Calculated properties

ordered AlP$_{0.5}$As$_{0.5}$ (space group P3m1, trigonal) by GGA-PBEsol (remark: without LO-TO splitting) → highest optical phonon frequency at Γ 412 cm-1
Bi$_2$BrCd$_2$IS$_4$ (space group Cm, monoclinic), +2.4% (001) biaxial strain by GGA-PBEsol → directional harmonic mean hole mass ⟨1/m$_h$*⟩⁻¹ 1.098 m₀, energy difference ΔE with respect to the unstrained lattice 5.602 meV atom⁻¹, mean in-plane stress σ$_∥$ (positive = tensile) 1.509 GPa